Simulation summary

DFT (r2SCAN) run on Pd₆SnTe₂ (P31m) finished: density of states within about 0.4 eV of the Fermi level = 0.416 states/eV per atom
rVV10 run on Ni2CuTe2S4 (Cm) finished: density of states within about 0.4 eV of the Fermi level = 0.602 states/eV per atom
DFT (PBEsol) run on CaAuAs (P-6m2), (11-20) surface, 10.8 Å film finished: computed band gap = 0.00 eV
DFT (r2SCAN) run on Lu₂Ge₂O₇ (C2/m), substitutional S on the O site (S_O) (site 3 of 3), 1 in 21 (remark: doubtful: the cell isn't fully relaxed) finished: substitution energy = 3.07 eV